Formula, Symmetry, Functional, Remark, Result
Ba1 Ca1 Ge1, "Pnma, orthorhombic", DFT-r2SCAN, without LO-TO splitting, highest Γ-point phonon frequency 181 cm⁻¹
ZnAl2As4, P21, DFT-r2SCAN, -, enthalpy of formation -0.42 eV per atom